Relaxed structures from a DFT study of CoCp2 adsorbed on α-quartz SiO2(0001) with 9.7 geminal silanols per nm²

They can include metastable forms and reference structures, such as a clean host or a free molecule. Learned potentials proposed many of the starting structures, and made any amorphous part.

A slab (C10CoH38O84Si35, net moment 1 μB), relaxed in r2SCAN+rVV10 with the first 56 atoms held:
168
Lattice="12.8783 0 0 -6.4392 11.153 0 0 0 30" pbc="T T F"
O 4.898 0.035 5
H 0.004 0.703 5.009
O 0.299 1.628 5
H 8.283 2.296 5.009
O 8.578 3.221 5
H 3.683 3.89 5.009
O 3.978 4.815 5
H -0.916 5.483 5.009
O -0.621 6.408 5
H 7.363 7.076 5.009
O 7.658 8.001 5
H 2.764 8.669 5.009
O 3.058 9.595 5
H -1.836 10.263 5.009
H 6.634 0.006 5.192
H 2.035 1.599 5.192
H 10.314 3.192 5.192
H 5.714 4.786 5.192
H 1.115 6.379 5.192
H -3.485 7.972 5.192
H 4.794 9.565 5.192
O 7.541 0.274 5.441
O 2.942 1.867 5.441
O -1.658 3.46 5.441
O 6.621 5.053 5.441
O 2.022 6.647 5.441
O -2.578 8.24 5.441
O 5.701 9.833 5.441
Si 4.106 0.968 6.098
Si -0.493 2.562 6.098
Si 7.786 4.155 6.098
Si 3.187 5.748 6.098
Si -1.413 7.341 6.098
Si 6.866 8.935 6.098
Si 2.267 10.528 6.098
O 9.677 0.513 6.697
O 5.077 2.107 6.697
O 0.478 3.7 6.697
O 8.757 5.293 6.697
O 4.157 6.887 6.697
O -0.442 8.48 6.697
O -5.042 10.073 6.697
O -0.869 1.538 7.291
O 7.41 3.131 7.291
O 2.81 4.724 7.291
O -1.789 6.317 7.291
O 6.49 7.911 7.291
O 1.891 9.504 7.291
O -2.709 11.097 7.291
Si 10.744 0.739 7.89
Si 6.144 2.333 7.89
Si 1.545 3.926 7.89
Si -3.054 5.519 7.89
Si 5.224 7.113 7.89
Si 0.625 8.706 7.89
Si -3.974 10.299 7.89
O 6.612 0.91 8.485
O 2.016 2.504 8.478
O 10.291 4.101 8.492
O 5.703 5.697 8.49
O 1.119 7.283 8.46
O -3.506 8.88 8.493
O 4.782 10.48 8.501
O 10.058 1.583 9.092
O 5.474 3.173 9.098
O 0.854 4.754 9.088
O 9.145 6.353 9.097
O 4.544 7.952 9.091
O -0.052 9.533 9.099
O -4.655 11.132 9.095
Si 1.743 1.474 9.691
Si 10.023 3.073 9.71
Si 5.434 4.667 9.706
Si 0.815 6.255 9.667
Si -3.786 7.846 9.704
Si 4.507 9.44 9.709
Si -0.097 11.03 9.697
O -0.652 6.495 10.29
O 4.882 0.073 10.36
O 0.293 1.678 10.37
O 8.59 3.305 10.42
O 3.974 4.879 10.369
O 7.637 8.045 10.374
O 3.049 9.649 10.373
O 7.482 0.115 10.819
O 2.888 1.716 10.806
O -1.703 3.307 10.821
O 6.571 4.907 10.832
O 1.928 6.473 10.814
O -2.656 8.079 10.84
O 5.644 9.665 10.839
Si -1.33 7.397 11.444
Si 4.182 1.025 11.465
Si -0.41 2.616 11.484
Si 7.858 4.232 11.531
Si 3.245 5.818 11.466
Si 6.931 8.96 11.508
Si 2.34 10.584 11.486
O 9.85 0.522 11.995
O 5.267 2.109 11.958
O 0.661 3.709 11.991
O 4.269 6.96 11.95
O -0.268 8.492 11.962
O -4.869 10.039 12.033
O 8.904 5.326 12.091
O -1.711 6.498 12.728
O 3.724 0.211 12.783
O -0.859 1.781 12.793
O 7.384 3.382 12.821
O 2.821 4.981 12.786
O 6.469 8.107 12.8
O 1.885 9.75 12.794
Si 10.771 0.875 13.283
Si 6.146 2.446 13.279
Si 1.581 4.066 13.276
Si -2.958 5.653 13.31
Si 5.183 7.239 13.265
Si 0.631 8.844 13.267
Si -3.94 10.442 13.297
O 6.908 1.198 13.971
O 2.325 2.811 13.979
O -2.267 4.377 14.022
O 5.802 5.934 13.96
O 1.369 7.593 13.98
O -3.155 9.231 14.026
O 5.065 10.781 14.002
H 5.364 5.08 14.121
H 6.497 0.335 14.176
H 1.914 1.943 14.169
H 4.219 3.069 14.239
H 10.208 3.493 14.163
H 0.963 6.723 14.165
H -3.497 8.325 14.195
H -1.26 9.553 14.249
H 4.657 9.908 14.178
O 1.579 0.194 14.304
H 8.903 1.599 14.303
O 9.857 1.791 14.288
O 5.171 3.28 14.293
H -0.292 4.74 14.293
O 0.659 4.947 14.303
H 3.333 7.994 14.265
O 4.289 8.177 14.273
O -0.299 9.73 14.276
H -5.811 11.138 14.321
O -3.675 6.659 14.375
H 8.558 6.344 15.031
H 7.729 4.378 15.155
H 7.16 8.053 15.312
C 7.796 4.418 16.232
C 7.199 7.946 16.384
H 9.947 4.831 16.652
H 5.664 4.154 16.831
H 5.101 7.395 16.895
H -3.526 8.259 16.873
C 8.947 4.657 17.02
C 6.69 4.303 17.129
C 6.108 7.59 17.23
C -4.532 8.046 17.205
Co 7.553 6.141 17.461
C 8.566 4.58 18.407
C 7.185 4.318 18.471
C 6.553 7.625 18.592
C 7.938 7.868 18.576
H 9.233 4.713 19.245
H 6.589 4.238 19.366
H -4.285 7.897 19.432
H 5.95 7.412 19.46

A slab (C10CoH38O84Si35, net moment 1 μB), relaxed in r2SCAN+rVV10 with the first 56 atoms held:
168
Lattice="12.8783 0 0 -6.4392 11.153 0 0 0 30" pbc="T T F"
O 4.898 0.035 5
H 0.004 0.703 5.009
O 0.299 1.628 5
H 8.283 2.296 5.009
O 8.578 3.221 5
H 3.683 3.89 5.009
O 3.978 4.815 5
H -0.916 5.483 5.009
O -0.621 6.408 5
H 7.363 7.076 5.009
O 7.658 8.001 5
H 2.764 8.669 5.009
O 3.058 9.595 5
H -1.836 10.263 5.009
H 6.634 0.006 5.192
H 2.035 1.599 5.192
H 10.314 3.192 5.192
H 5.714 4.786 5.192
H 1.115 6.379 5.192
H -3.485 7.972 5.192
H 4.794 9.565 5.192
O 7.541 0.274 5.441
O 2.942 1.867 5.441
O -1.658 3.46 5.441
O 6.621 5.053 5.441
O 2.022 6.647 5.441
O -2.578 8.24 5.441
O 5.701 9.833 5.441
Si 4.106 0.968 6.098
Si -0.493 2.562 6.098
Si 7.786 4.155 6.098
Si 3.187 5.748 6.098
Si -1.413 7.341 6.098
Si 6.866 8.935 6.098
Si 2.267 10.528 6.098
O 9.677 0.513 6.697
O 5.077 2.107 6.697
O 0.478 3.7 6.697
O 8.757 5.293 6.697
O 4.157 6.887 6.697
O -0.442 8.48 6.697
O -5.042 10.073 6.697
O -0.869 1.538 7.291
O 7.41 3.131 7.291
O 2.81 4.724 7.291
O -1.789 6.317 7.291
O 6.49 7.911 7.291
O 1.891 9.504 7.291
O -2.709 11.097 7.291
Si 10.744 0.739 7.89
Si 6.144 2.333 7.89
Si 1.545 3.926 7.89
Si -3.054 5.519 7.89
Si 5.224 7.113 7.89
Si 0.625 8.706 7.89
Si -3.974 10.299 7.89
O 6.62 0.921 8.5
O 2.013 2.503 8.484
O 10.295 4.096 8.477
O 5.69 5.695 8.492
O 1.104 7.29 8.491
O -3.48 8.875 8.46
O 4.774 10.473 8.493
O 10.063 1.572 9.095
O 5.458 3.177 9.093
O 0.875 4.766 9.098
O 9.134 6.347 9.088
O 4.545 7.947 9.097
O -0.054 9.546 9.091
O -4.651 11.126 9.099
Si 1.744 1.47 9.697
Si 10.023 3.068 9.691
Si 5.424 4.667 9.711
Si 0.835 6.26 9.706
Si -3.784 7.848 9.667
Si 4.493 9.44 9.704
Si -0.091 11.034 9.709
O 7.628 8.088 10.29
O 4.89 0.089 10.374
O 0.285 1.668 10.362
O 8.573 3.272 10.372
O 3.991 4.898 10.423
O -0.625 6.472 10.369
O 3.039 9.64 10.376
O 7.485 0.107 10.837
O 2.884 1.709 10.818
O -1.709 3.312 10.804
O 6.577 4.902 10.821
O 1.972 6.5 10.832
O -2.671 8.067 10.814
O 5.623 9.672 10.84
Si 6.95 8.989 11.445
Si 4.181 1.025 11.486
Si -0.415 2.622 11.465
Si 7.87 4.211 11.485
Si 3.259 5.826 11.532
Si -1.354 7.412 11.466
Si 2.332 10.556 11.508
O -0.33 8.554 11.949
O 9.85 0.481 12.034
O 5.252 2.116 11.995
O 0.669 3.705 11.958
O 8.94 5.304 11.992
O -4.867 10.085 11.963
O 4.305 6.921 12.09
O 6.569 8.09 12.729
O 3.725 0.192 12.794
O -0.875 1.81 12.783
O 7.419 3.378 12.794
O 2.785 4.98 12.825
O -1.778 6.576 12.787
O 1.869 9.703 12.8
Si 10.78 0.886 13.297
Si 6.171 2.471 13.283
Si 1.547 4.043 13.281
Si -3.019 5.662 13.277
Si 5.319 7.25 13.311
Si 0.582 8.835 13.264
Si -3.968 10.44 13.267
O 6.904 1.225 14.004
O 2.309 2.795 13.972
O -2.274 4.407 13.981
O 6.004 5.977 14.033
O 1.2 7.531 13.961
O -3.231 9.189 13.983
O 5.129 10.829 14.024
H 0.762 6.677 14.12
H 6.496 0.351 14.178
H 1.898 1.931 14.176
H 10.193 3.539 14.171
H -0.38 4.665 14.242
H 5.602 5.091 14.167
H -3.635 8.319 14.167
H 4.787 9.922 14.191
H -5.86 11.15 14.246
O 1.54 0.174 14.275
H 8.91 1.579 14.325
O 9.86 1.79 14.305
H 4.3 3.193 14.299
O 5.254 3.387 14.286
O 0.572 4.876 14.295
H 7.988 6.336 14.297
O 8.939 6.544 14.304
H -1.269 9.591 14.262
O -0.313 9.775 14.27
O 4.602 8.264 14.369
H 3.952 7.957 15.025
H 3.103 6.022 15.181
H 2.563 9.703 15.277
C 3.165 6.081 16.257
C 2.604 9.617 16.351
H 5.319 6.473 16.681
H 1.026 5.856 16.848
H 4.761 9.914 16.828
H 0.499 9.104 16.877
C 4.314 6.318 17.047
C 2.053 5.997 17.149
C 1.51 9.291 17.207
C 3.755 9.719 17.166
Co 2.937 7.828 17.458
C 3.925 6.271 18.433
C 2.54 6.027 18.494
C 3.348 9.568 18.541
C 1.959 9.347 18.566
H 4.588 6.411 19.272
H 1.938 5.968 19.387
H 1.356 9.157 19.44
H 4.006 9.604 19.395
